DFT results

Ga3BN3P(11-20) slab [P3m1], 4.8 Å thick film by r²SCAN -> surface energy per unit area 1.61 J/m^2
TaPt2Al5 [Fmmm] by GGA-PBEsol -> V/N 15.2 Å³ per atom
YbAuIn [P-62m], (10-10) surface, 13.5 Å film by GGA-PBEsol -> surface energy per unit area 1.12 J/m^2
niobium(II) oxide [Pm-3m] by PBEsol+DMFT -> highest long-lived on-site d-electron moment in the paramagnetic (PM) phase 0.081 Bohr magnetons, max. d-shell μ_inst 1.580 Bohr magnetons